| formula | symmetry | method | result |
|---|---|---|---|
| Cs2 K2 P3 Sb1 Zn4 | Cm, #8 | r²SCAN | density 4.034 g cm⁻³; mean nearest-neighbor separation 2.797 Å; lattice parameter a 23.27 Å; cell parameter along the b axis 4.196 Å; unit-cell parameter c 7.283 Å; lattice parameter β (conventional cell) 108.2 deg |
| Au5 Cu4 Pd1 | Cmmm, #65 | r²SCAN | density 15.02 g cm⁻³; mean nearest-neighbor separation 2.663 Å; Au–neighbour distance averaged over the 12 closest atoms 2.811 Å; Pd–neighbour distance averaged over the 12 closest atoms 2.713 Å |